Simulation summary

[MACE-MPA-0 (machine-learned potential)] Pt5Au (P4/mmm): volume = 16 A^3/atom
[hybrid DFT (HSE06)] CuAg (I41/amd): bulk modulus B0 = 103 GPa
[DFT-PBEsol] La2Ni3Ge (P-6m2): resistivity ρ at 300 K = 38 μΩ cm
[HISS] Zn2SiO4 (Imma): calculated minimum direct energy gap = 5.392 eV [experimental value: Zn2SiO4 (willemite, R-3): band gap = 5.4 eV]